DFT results

| Formula | Space group | System | Method | Remark | Result |
|---|---|---|---|---|---|
| Rb$_2$ThPbS$_4$ | P2/m | neutral Pb-on-Th antisite defect, cell size N$_{atoms}$ = 32 | r2SCAN+rVV10 | doubtful: the moment doesn't fit the electron count, so bands are partly filled on this k-mesh | net spin magnetization integrated over the cell 1.495 μB; maximum spin magnetic moment on a single atom 0.175 μB |
| (010)-oriented CsKC$_2$ surface | Pnma | film 14.6 angstroms in thickness | HSE06 hybrid DFT | - | ionization energy 4.1 eV |
| La$_4$Ni$_3$PtSn$_2$ | Cm | - | r2SCAN meta-GGA | - | E$_{form}$ -0.7 eV/atom |
| (110)-oriented CsCl-type PtAl surface | - | film 10.8 angstroms in thickness | r2SCAN meta-GGA | - | avg. NN distance r$_{NN}$ 2.590 angstrom; film thickness measured between the outermost atomic centers 8.735 angstrom; closest atom–atom distance 2.535 angstrom |
| (11$\bar{2}$0)-oriented BaZn$_2$Al surface | R$\bar{3}$m | film 6.6 angstroms in thickness | r2SCAN+SOC | - | average DOS within approximately ±0.2 eV of the Fermi level 0.492 states/eV per atom |
| Zr$_3$Au$_2$Al | I4$_1$/amd | neutral Zr-on-Al antisite defect, vs. pure elements, 48 atoms/cell | r2SCAN meta-GGA | - | formation energy E$_f$ 1.6 eV |
| (110)-oriented Sc$_5$RuPd$_4$ surface | P4/mmm | film 9.1 angstroms in thickness | r2SCAN meta-GGA | - | surface energy γ 1.5 J m⁻² |
| BaTiV$_2$O$_8$ | P$\bar{3}$m1 | O-site Br (1-fold site), on 1 of 24 sublattice sites | r2SCAN meta-GGA | - | net spin magnetization integrated over the cell 1 μB |
| MgZn$_3$STe$_3$ | Pm | - | mBEEF | - | computed largest spacing between adjacent energy levels near the Fermi level 1.214 eV; computed highest occupied to lowest unoccupied eigenvalue gap 1.214 eV |
| (001)-oriented Ti$_2$Rh$_3$ surface | I4/mmm | film 14.9 angstroms in thickness | r2SCAN meta-GGA | - | average DOS within approximately ±0.2 eV of the Fermi level 0.632 states/eV per atom |
| Y$_3$MnAl$_3$Si$_2$ | P$\bar{6}$2m | - | DFT-LDA | not the ground state | E$_{form}$ -0.6 eV/atom |
| In$_5$GaAs$_4$Sb$_2$ | Pmm2 | neutral In vacancy (site 4 of 5), vs. pure elements, 24 atoms/cell | r2SCAN+D3(BJ)-ATM | - | formation energy E$_f$ 2.8 eV |
| K3HWOS4 | No. 31 | Nb_W defect, site fraction 1/4 | DFT (PBEsol) | doubtful: the smearing may have much effect on the result | net spin magnetization integrated over the cell 0.941 μB; maximum spin magnetic moment on a single atom 0.166 μB |
| Rh$_8$AlGa$_7$ | R3 | - | DFT (PBEsol) | - | mean atomic volume 14 Å³ per atom |
| RhCu2Al3 | P4/mmm | Si substituting for Al (next to 6 Al, 4 Cu and 4 Rh), 1 in 12 | r2SCAN meta-GGA | - | cell length a 3.017 angstrom; unit-cell parameter c 8.572 angstrom; average distance from the dopant site to its 14 nearest neighbors 2.709 angstrom; relative change in volume per atom -0.363 % |
| Zr$_2$Ni$_3$CuGa$_2$ | P3m1 | Ga-site Pb (next to 3 Cu and 3 Ni), on 1 of 8 sublattice sites | DFT (PBEsol) | - | average DOS within approximately ±0.4 eV of the Fermi level 0.585 states/eV per atom |
| (0001)-oriented Ca$_3$InN$_3$ surface | P6$_3$/m | film 12.5 angstroms in thickness | rMS-RPBEl | - | computed band gap 1.0 eV |
| GdNiP | P6$_3$/mmc | - | MS0 | - | average DOS within approximately ±0.4 eV of the Fermi level 0.375 states/eV per atom; spin polarisation in the vicinity of the Fermi level 32.27 %; maximum spin magnetic moment on a single atom 6.946 μB |
| YRhAu$_2$ | I$\bar{4}$m2 | neutral Y-on-Au antisite defect (site 2 of 2), vs. pure elements, 32 atoms/cell | DFT (PBEsol) | - | formation energy E$_f$ 0.3 eV |
| Ba$_2$LaZrO$_6$ | C2/m | neutral Ba vacancy, vs. pure elements, 30 atoms/cell | WC | doubtful: it includes the strain energy of another functional's geometry | formation energy E$_f$ 7.4 eV |
| CuFeBr$_3$I | P1 | Br-site Se (site 2 of 3), on 1 of 12 sublattice sites | BEEF-vdW | - | maximum spin magnetic moment on a single atom 3.547 μB |
| Ru$_3$Ir | P$\bar{6}$m2 | - | DFT (PBEsol) | - | mean atomic volume 13 Å³ per atom |
| (11$\bar{2}$0)-oriented ThCd$_2$ surface | P6/mmm | film 12.5 angstroms in thickness | r2SCAN+D3(BJ)-ATM | - | surface energy γ 1.1 J m⁻² |
| LuNbO4 | I41/amd | - | DFT (PBEsol) | - | average electron effective mass 0.97 m₀ |